Calculated properties

compound	space group	method	result
LiPdIn₂	#225	r2SCAN meta-GGA	interband ε2 (0.5 eV) 45; interband ε2 (0.75 eV) 23; interband ε2 (1 eV) 14; interband ε2 (1.25 eV) 11; interband ε2 (1.5 eV) 11; interband ε2 (2 eV) 21
Ti₃Ta₃Sb₂	#155	r2SCAN meta-GGA	interband ε2 (3 eV) 16; interband ε2 (5 eV) 9.7
Cu₃GaS₄	#121	r2SCAN meta-GGA	interband ε2 (0.5 eV) 38; interband ε2 (0.75 eV) 12; interband ε2 (1 eV) 4.8; interband ε2 (1.25 eV) 2.4; interband ε2 (1.5 eV) 1.1; interband ε2 (2 eV) 0.49
Pd₃CuSb	#11	r2SCAN meta-GGA	interband ε2 (0.5 eV) 89; interband ε2 (0.75 eV) 56; interband ε2 (1 eV) 34; interband ε2 (1.25 eV) 28; interband ε2 (1.5 eV) 24; interband ε2 (2 eV) 17
Sc₂Pd	#62	r2SCAN meta-GGA	interband ε2 (0.5 eV) 64; interband ε2 (0.75 eV) 36; interband ε2 (1 eV) 23; interband ε2 (1.25 eV) 23; interband ε2 (1.5 eV) 23; interband ε2 (2 eV) 15
La₄GeSe₃	#139	r2SCAN+rVV10	interband ε2 (3 eV) 5.3; interband ε2 (5 eV) 7.8
ScAgZn4	F-43m	r2SCAN meta-GGA	interband ε2 (3 eV) 18; interband ε2 (5 eV) 6.9
YAu3Al7	R-3c	r2SCAN meta-GGA	interband ε2 (0.5 eV) 20; interband ε2 (0.75 eV) 18; interband ε2 (1 eV) 26; interband ε2 (1.25 eV) 30; interband ε2 (1.5 eV) 28; interband ε2 (2 eV) 32
Ca₂Ni₄SnAs₃	#115	r2SCAN meta-GGA	interband ε2 (3 eV) 8.1; interband ε2 (5 eV) 7.3
Y₂RhAu	#123	r2SCAN meta-GGA	interband ε2 (3 eV) 7.8; interband ε2 (5 eV) 10
NiPtP	#11	r2SCAN meta-GGA	interband ε2 (3 eV) 12; interband ε2 (5 eV) 8.4
CaMg2Al9	R-3m	r2SCAN meta-GGA	interband ε2 (0.5 eV) 200; interband ε2 (0.75 eV) 107; interband ε2 (1 eV) 60; interband ε2 (1.25 eV) 42; interband ε2 (1.5 eV) 33; interband ε2 (2 eV) 26
La2Ru	C2/m	r2SCAN+rVV10	interband ε2 (0.5 eV) 56; interband ε2 (0.75 eV) 46; interband ε2 (1 eV) 41; interband ε2 (1.25 eV) 33; interband ε2 (1.5 eV) 27; interband ε2 (2 eV) 26
Mg₃Zn₂Ga	#65	r2SCAN meta-GGA	interband ε2 (3 eV) 12; interband ε2 (5 eV) 1.5
Ca3Au4Zn7	C2/m	r2SCAN meta-GGA	interband ε2 (0.5 eV) 110; interband ε2 (0.75 eV) 63; interband ε2 (1 eV) 50; interband ε2 (1.25 eV) 33; interband ε2 (1.5 eV) 25; interband ε2 (2 eV) 14
Ta₄CTe₅	#12	r2SCAN meta-GGA	interband ε2 (0.5 eV) 32; interband ε2 (0.75 eV) 24; interband ε2 (1 eV) 16; interband ε2 (1.25 eV) 15; interband ε2 (1.5 eV) 14; interband ε2 (2 eV) 12
Pd₃InAl₂	#123	r2SCAN meta-GGA	interband ε2 (0.5 eV) 19; interband ε2 (0.75 eV) 12; interband ε2 (1 eV) 11; interband ε2 (1.25 eV) 8.1; interband ε2 (1.5 eV) 6.0; interband ε2 (2 eV) 4.4
Ca2Pd6Sb	C2/m	r2SCAN meta-GGA	interband ε2 (0.5 eV) 64; interband ε2 (0.75 eV) 46; interband ε2 (1 eV) 33; interband ε2 (1.25 eV) 26; interband ε2 (1.5 eV) 22; interband ε2 (2 eV) 14
Ca₇Mg₆Si₁₄	#191	r2SCAN meta-GGA	interband ε2 (3 eV) 17; interband ε2 (5 eV) 6.8
Sr₂ScRh₄Sn₃	#115	r2SCAN meta-GGA	interband ε2 (0.5 eV) 62; interband ε2 (0.75 eV) 37; interband ε2 (1 eV) 27; interband ε2 (1.25 eV) 26; interband ε2 (1.5 eV) 20; interband ε2 (2 eV) 14
HfPdIn	P-62m	r2SCAN meta-GGA	interband ε2 (0.5 eV) 9.5; interband ε2 (0.75 eV) 23; interband ε2 (1 eV) 33; interband ε2 (1.25 eV) 26; interband ε2 (1.5 eV) 26; interband ε2 (2 eV) 25
Ni₉Ge₂As	#123	r2SCAN meta-GGA	interband ε2 (3 eV) 9.2; interband ε2 (5 eV) 9.0
Ti₂Pt₂Ag	#127	r2SCAN meta-GGA	interband ε2 (3 eV) 13; interband ε2 (5 eV) 14
Mg₅Pd₄Ag	#123	r2SCAN meta-GGA	interband ε2 (0.5 eV) 80; interband ε2 (0.75 eV) 38; interband ε2 (1 eV) 17; interband ε2 (1.25 eV) 8.5; interband ε2 (1.5 eV) 5.7; interband ε2 (2 eV) 5.2
Ca₃CuGa₃	#12	r2SCAN meta-GGA	interband ε2 (0.5 eV) 58; interband ε2 (0.75 eV) 36; interband ε2 (1 eV) 28; interband ε2 (1.25 eV) 21; interband ε2 (1.5 eV) 24; interband ε2 (2 eV) 15
Dy2NiAs2	P63/mmc	r2SCAN meta-GGA	interband ε2 (3 eV) 10; interband ε2 (5 eV) 9.5
chalcopyrite TlCuS₂	#122	r2SCAN meta-GGA	interband ε2 (0.5 eV) 8.1; interband ε2 (0.75 eV) 8.5; interband ε2 (1 eV) 13; interband ε2 (1.25 eV) 16; interband ε2 (1.5 eV) 11; interband ε2 (2 eV) 8.2
MgTiAg₂	#225	r2SCAN meta-GGA	interband ε2 (0.5 eV) 49; interband ε2 (0.75 eV) 43; interband ε2 (1 eV) 33; interband ε2 (1.25 eV) 22; interband ε2 (1.5 eV) 22; interband ε2 (2 eV) 18
La₅AsS₅	#12	r2SCAN+rVV10	interband ε2 (0.5 eV) 1.5; interband ε2 (0.75 eV) 6.3; interband ε2 (1 eV) 3.1; interband ε2 (1.25 eV) 1.9; interband ε2 (1.5 eV) 0.79; interband ε2 (2 eV) 0.70
SrPdBN	#129	r2SCAN meta-GGA	interband ε2 (3 eV) 9.8; interband ε2 (5 eV) 3.6
Y₈P₃Te₄Se	#166	r2SCAN+rVV10	interband ε2 (3 eV) 5.2; interband ε2 (5 eV) 9.5
La₃CuAu₂In₃	#189	r2SCAN meta-GGA	interband ε2 (0.5 eV) 71; interband ε2 (0.75 eV) 48; interband ε2 (1 eV) 45; interband ε2 (1.25 eV) 35; interband ε2 (1.5 eV) 29; interband ε2 (2 eV) 21